Computed values

rev-vdW-DF2 predicts that the reaction Ir(MeCp)(chd)* → Ir(cyclo[CH2CHCHCHCHCH])(MeCp)* + H* on Ir(211) precovered with 7.7 CO per nm² (1.82 nm² cell, chd: 1,3-cyclohexadiene) (remark: this method missed its lab check on clean surfaces' barriers; an adsorbate's ring lies on the surface, and has nearly left its metal) has an energy barrier for the surface reaction from the adsorbed initial state of 0.02 eV.
optB88-vdW//rev-vdW-DF2 gives the reaction Al(iPr-amd)(CH3)* → Al(iPr-amd)* + CH3* on Al-terminated NiAl(100) (iPr-amd: N,N'-diisopropylacetamidinate) (remark: the same calculation in rev-vdW-DF2 missed its lab check; a much lower path may exist) an energy barrier for the surface reaction from the adsorbed initial state of 1.20 eV.
optB88-vdW//rev-vdW-DF2 gives the reaction Rh(MeCp)(chd)* → Rh(MeCp)* + chd* on Rh(111) precovered with 7.6 O per nm² (1.57 nm² cell, chd: 1,3-cyclohexadiene) (remark: the same calculation in rev-vdW-DF2 missed its lab check on clean surfaces' barriers; includes a transfer of charge that depends on the cell, and is probably overstated; the layer has a lower arrangement that the search missed; the search may have missed a lower arrangement of the layer; DFT didn't follow the whole path) an energy barrier for the surface reaction from the adsorbed initial state of 0.65 eV.
optB88-vdW//rev-vdW-DF2 gives the reaction HiPr-amd* → iPr-amd* + H* on Ni/Si-terminated NiSi(010) (axes b < a < c) (HiPr-amd: N,N'-diisopropylacetamidine, iPr-amd: N,N'-diisopropylacetamidinate) (remark: the same calculation in rev-vdW-DF2 missed its lab check) an energy barrier for the surface reaction from the adsorbed initial state of 1.11 eV and a transition-state energy relative to the gas-phase reactant of -1.31 eV.
r²SCAN+rVV10//rev-vdW-DF2 predicts that the reaction Ru(Me-amd)2(CO)2* → Ru(CH3NC(CH3)NCH2)(Me-amd)(CO)2* + H* on Ru(0001) precovered with 7.5 O per nm² (1.59 nm² cell, Me-amd: N,N'-dimethylacetamidinate) (remark: the same calculation in rev-vdW-DF2 missed its lab check on clean surfaces' barriers) has an energy barrier for the surface reaction from the adsorbed initial state of 0.51 eV and a transition-state energy relative to the gas-phase reactant of -3.80 eV.
rev-vdW-DF2 gives HCHO* → HCO* + H* on Mo(110) already carrying 10.7 × 10¹⁴ O adatoms/cm² (1.12 nm² surface supercell) (remark: this method missed its lab check on clean surfaces' barriers; the layer has a lower arrangement that the search missed) an energy barrier for the surface reaction from the adsorbed initial state of 0.85 eV and a transition-state destabilisation relative to the clean surface, both energies referenced to the gas (positive = less stable) of 0.82 eV.
optB88-vdW//rev-vdW-DF2 gives the HfSi(210) surface reaction SiH2Br* → SiHBr* + H* (Si-terminated slab, cell edges b < c < a) (remark: the same calculation in rev-vdW-DF2 missed its lab check) an energy barrier for the surface reaction from the adsorbed initial state of 0.44 eV.
r²SCAN+rVV10//rev-vdW-DF2 gives the reaction Al(CH3)3* → Al(CH3)2* + CH3* on Al-terminated γ-TiAl(110) precovered with 17.5 Al per nm² (1.37 nm² surface supercell) (remark: the same calculation in rev-vdW-DF2 missed its lab check on clean surfaces' barriers; an adsorbed state may be short-lived; the slab's lower magnetic state isn't used) an energy barrier for the surface reaction from the adsorbed initial state of 0.11 eV and a reverse barrier referenced to the products adsorbed separately of 0.08 eV.
optB88-vdW//rev-vdW-DF2 gives the reaction Al(C2H5)2(Cp)* → Al(C2H5)2* + (Cp)* on Al/Ru-terminated RuAl(110) (remark: the same calculation in rev-vdW-DF2 missed its lab check; an adsorbate's ring lies on the surface, and has nearly left its metal) an energy barrier for the surface reaction from the adsorbed initial state of 0.23 eV.
optB88-vdW//rev-vdW-DF2 gives the Mo3Si(110) surface reaction Si2H6* → SiH3SiH2* + H* (Si-terminated slab, 8.9 at./nm² of preadsorbed Si) (1.35 nm² surface supercell) (remark: the same calculation in rev-vdW-DF2 missed its lab check on clean surfaces' barriers) an energy barrier for the surface reaction from the adsorbed initial state of 0.62 eV, a reverse barrier referenced to the products adsorbed separately of 1.47 eV and a transition-state energy relative to the gas-phase reactant of 0.07 eV.
optB88-vdW//rev-vdW-DF2 predicts that SiF4(ads) → SiF3(ads) + F(ads) on tetragonal WSi2(112) (Si termination, Si precoverage 14.5 nm⁻²) (1.24 nm² surface supercell) (remark: the same calculation in rev-vdW-DF2 missed its lab check on clean surfaces' barriers; an adsorbed state may be short-lived; the barrier may be far too high, as the path may not begin at the reactant's lowest pose; the search may have missed a lower arrangement of the layer; DFT didn't follow the whole path) has an energy barrier for the surface reaction from the adsorbed initial state of 0.68 eV.
rev-vdW-DF2 gives the cyclo[C(CH2)CHCCHCH]* → cyclo[C(CH2)CCCHCH]* + H* step on D0₂₃-ZrAl3(110) (Al termination) (remark: this method missed its lab check) an energy barrier for the surface reaction from the adsorbed initial state of 0.82 eV.
RPBE//rev-vdW-DF2 predicts that the reaction Co(acac)3* → Co(acac)2* + acac* on Si-terminated CoSi2(111) precovered with 2.0 acac per nm² (1.49 nm² cell, acac: acetylacetonate) (remark: the surface itself rearranges; a lower path may have been missed; DFT didn't follow the whole path; the reactant is unbound in this method, so this means little) has an energy barrier for the surface reaction from the adsorbed initial state of 3.57 eV.
RPBE//rev-vdW-DF2 gives HfNF3(a) → HfNF2(a) + F(a) on HfN(100)-Hf/N an energy barrier for the surface reaction from the adsorbed initial state of 1.23 eV.
optB88-vdW//rev-vdW-DF2 gives the TiSi2(131) surface step CH3CH(ad) → CH2CH(ad) + H(ad) (Strukturbericht C54, Si/Ti-terminated, cell edges a < b < c) (remark: the same calculation in rev-vdW-DF2 missed its lab check) an energy barrier for the surface reaction from the adsorbed initial state of 0.69 eV.
r²SCAN+rVV10//rev-vdW-DF2 predicts that the surface reaction Si2Cl6* → SiCl2SiCl3* + Cl* on silicon-terminated tetragonal MoSi2(112) precovered with 3.2 N(CH3)2/nm² (1.24 nm² surface supercell) (remark: the same calculation in rev-vdW-DF2 missed its lab check on clean surfaces' barriers; the barrier may be too low, as DFT didn't follow the whole path) has an energy barrier for the surface reaction from the adsorbed initial state of 1.03 eV and a transition-state energy relative to the gas-phase reactant of 0.42 eV.
r²SCAN+rVV10//rev-vdW-DF2 predicts that Ta(CH3)3Cl2(ads) → Ta(CH2)(CH3)2Cl2(ads) + H(ads) on Al-terminated Al3Ta(110), CH3CH(CH2)CH3-precovered at 3.6 nm⁻² (1.4 nm² surface supercell) (remark: the same calculation in rev-vdW-DF2 missed its lab check on clean surfaces' barriers; the layer rearranges into a higher form than its reference, and a lower one may exist) has an energy barrier for the surface reaction from the adsorbed initial state of 1.56 eV and a transition-state energy relative to the gas-phase reactant of 1.05 eV.
rev-vdW-DF2 predicts that H2O* → OH* + H* on η2-CuAl(001) (Al/Cu-terminated, axis convention b < c < a) (remark: this method missed its lab check) has an energy barrier for the surface reaction from the adsorbed initial state of 0.42 eV and a transition-state energy relative to the gas-phase reactant of -0.34 eV.